Simulation summary

r²SCAN + a Boltzmann size-effect model run on hexagonal SrNi2Ge (space group P63/mmc), (10-11) single crystal, in-plane transport perpendicular to [-12-10], fully diffuse surface scattering (p = 0) (remark: not checked against measurements; its bulk resistivity comes from a calculation that missed its lab check) finished: square-wire resistivity at 295 K (5 nm wide) = 391 μΩ cm, square-wire resistivity at 295 K (10 nm wide) = 229 μΩ cm, square-wire resistivity at 295 K (20 nm wide) = 151 μΩ cm
r²SCAN + a Boltzmann size-effect model run on orthorhombic NiSi (space group Pmmn), (100) top surface, in-plane current perpendicular to [010], single crystal, fully diffuse surfaces, setting with a < b (remark: not checked against measurements; its bulk resistivity comes from a calculation that missed its lab check) finished: square-wire resistivity at 295 K (5 nm wide) = 19.7 μΩ cm, square-wire resistivity at 295 K (10 nm wide) = 13.5 μΩ cm, square-wire resistivity at 295 K (20 nm wide) = 10.3 μΩ cm
PBEsol + a Boltzmann size-effect model run on hexagonal SrAg5 (space group P6/mmm), single-crystalline, specularity parameter p = 0, average over crystal orientations (remark: not checked against measurements; its bulk resistivity comes from a calculation that missed its lab check) finished: square-wire resistivity at 295 K (5 nm wide) = 32.7 μΩ cm, square-wire resistivity at 295 K (10 nm wide) = 20.0 μΩ cm, square-wire resistivity at 295 K (20 nm wide) = 13.5 μΩ cm, square-wire resistivity at 295 K (50 nm wide) = 9.58 μΩ cm
r²SCAN + a Boltzmann size-effect model run on epsilon1-Cu3Ge, (010) top surface, in-plane current perpendicular to [100], single crystal, fully diffuse surfaces, setting with a < b (remark: not checked against measurements; its bulk resistivity comes from a calculation that missed its lab check) finished: square-wire resistivity at 295 K (5 nm wide) = 33.5 μΩ cm, square-wire resistivity at 295 K (10 nm wide) = 21.2 μΩ cm, square-wire resistivity at 295 K (20 nm wide) = 15.0 μΩ cm
r²SCAN + a Boltzmann size-effect model run on Cu3Au-type HfRh3, (110)-oriented single crystal, current direction [001], completely diffuse boundary scattering at the surfaces (remark: not checked against measurements; its bulk resistivity comes from a calculation that missed its lab check) finished: square-wire resistivity at 295 K (5 nm wide) = 23.8 μΩ cm, square-wire resistivity at 295 K (10 nm wide) = 17.6 μΩ cm, square-wire resistivity at 295 K (20 nm wide) = 14.4 μΩ cm
r²SCAN + a Boltzmann size-effect model run on AuCu3-type YSn3 (space group Pm-3m), (001) top surface, current in that plane and perpendicular to [100], single crystal with fully diffuse surfaces (remark: not checked against measurements; its bulk resistivity comes from a calculation that missed its lab check; the phonons aren't converged) finished: square-wire resistivity at 295 K (5 nm wide) = 47.7 μΩ cm, square-wire resistivity at 295 K (10 nm wide) = 37.4 μΩ cm, square-wire resistivity at 295 K (20 nm wide) = 32.5 μΩ cm
PBEsol + a Boltzmann size-effect model run on D022 Al3V (space group I4/mmm), averaged over orientations, single crystal with fully diffuse surfaces, D022 structure (remark: not checked against measurements; its bulk resistivity comes from a calculation that missed its lab check) finished: square-wire resistivity at 295 K (5 nm wide) = 187 μΩ cm, square-wire resistivity at 295 K (10 nm wide) = 113 μΩ cm, square-wire resistivity at 295 K (20 nm wide) = 73.9 μΩ cm, square-wire resistivity at 295 K (50 nm wide) = 48.9 μΩ cm
r²SCAN + a Boltzmann size-effect model run on Hf2Si (space group I4/mcm), (111) top surface, current along [10-1], single crystal with fully diffuse surfaces (remark: not checked against measurements; its bulk resistivity comes from a calculation that missed its lab check) finished: square-wire resistivity at 295 K (5 nm wide) = 81.1 μΩ cm, square-wire resistivity at 295 K (10 nm wide) = 54.1 μΩ cm, square-wire resistivity at 295 K (20 nm wide) = 39.9 μΩ cm
r²SCAN + a Boltzmann size-effect model run on Ti3AlC2 (space group P63/mmc), (11-20) top surface, current in that plane and perpendicular to [1-100], single crystal with fully diffuse surfaces (remark: not checked against measurements; its bulk resistivity comes from a calculation that missed its lab check) finished: square-wire resistivity at 295 K (5 nm wide) = 228 μΩ cm, square-wire resistivity at 295 K (10 nm wide) = 147 μΩ cm, square-wire resistivity at 295 K (20 nm wide) = 106 μΩ cm
r²SCAN + a Boltzmann size-effect model run on cubic LiIrAl2 (space group Fm-3m), (110)-oriented single crystal, current direction [1-10], completely diffuse boundary scattering at the surfaces (remark: not checked against measurements; its bulk resistivity comes from a calculation that missed its lab check) finished: square-wire resistivity at 295 K (5 nm wide) = 25.7 μΩ cm, square-wire resistivity at 295 K (10 nm wide) = 17.8 μΩ cm, square-wire resistivity at 295 K (20 nm wide) = 13.7 μΩ cm
r²SCAN + a Boltzmann size-effect model run on filled Re3B-type V3PN, (010) single crystal, in-plane transport perpendicular to [100], fully diffuse surface scattering (p = 0) (remark: not checked against measurements; its bulk resistivity comes from a calculation that missed its lab check; the mean free path is too short for Boltzmann transport to be reliable) finished: square-wire resistivity at 295 K (5 nm wide) = 65.9 μΩ cm, square-wire resistivity at 295 K (10 nm wide) = 58.5 μΩ cm, square-wire resistivity at 295 K (20 nm wide) = 55.0 μΩ cm
r²SCAN + a Boltzmann size-effect model run on Heusler Pd2ScAl, (111)-oriented single crystal, current direction [10-1], completely diffuse boundary scattering at the surfaces (remark: not checked against measurements; its bulk resistivity comes from a calculation that missed its lab check; the lattice has imaginary phonons at 295 K in one or more functionals) finished: square-wire resistivity at 295 K (5 nm wide) = 44.7 μΩ cm, square-wire resistivity at 295 K (10 nm wide) = 32.4 μΩ cm, square-wire resistivity at 295 K (20 nm wide) = 26.4 μΩ cm
r²SCAN + a Boltzmann size-effect model run on rutile-type IrO2, (111)-oriented single crystal, current direction [10-1], completely diffuse boundary scattering at the surfaces (remark: not checked against measurements; its bulk resistivity comes from a calculation that missed its lab check) finished: square-wire resistivity at 295 K (5 nm wide) = 36.6 μΩ cm, square-wire resistivity at 295 K (10 nm wide) = 22.6 μΩ cm, square-wire resistivity at 295 K (20 nm wide) = 15.5 μΩ cm
r²SCAN + a Boltzmann size-effect model run on Nb2SnC MAX phase, (10-10)-oriented single crystal, current direction [-12-10], completely diffuse boundary scattering at the surfaces (remark: not checked against measurements; its bulk resistivity comes from a calculation that missed its lab check) finished: square-wire resistivity at 295 K (5 nm wide) = 31.0 μΩ cm, square-wire resistivity at 295 K (10 nm wide) = 22.1 μΩ cm, square-wire resistivity at 295 K (20 nm wide) = 17.8 μΩ cm
r²SCAN + a Boltzmann size-effect model run on CaCu2Ge2 (space group I4/mmm), (111) top surface, current in that plane and perpendicular to [1-10], single crystal with fully diffuse surfaces (remark: not checked against measurements; its bulk resistivity comes from a calculation that missed its lab check) finished: square-wire resistivity at 295 K (5 nm wide) = 24.8 μΩ cm, square-wire resistivity at 295 K (10 nm wide) = 16.0 μΩ cm, square-wire resistivity at 295 K (20 nm wide) = 11.6 μΩ cm
r²SCAN + a Boltzmann size-effect model run on ZrNi2Al5 (space group I4/mmm), (100) top surface, current in that plane and perpendicular to [010], single crystal with fully diffuse surfaces (remark: not checked against measurements; its bulk resistivity comes from a calculation that missed its lab check) finished: square-wire resistivity at 295 K (5 nm wide) = 115 μΩ cm, square-wire resistivity at 295 K (10 nm wide) = 70.9 μΩ cm, square-wire resistivity at 295 K (20 nm wide) = 48.3 μΩ cm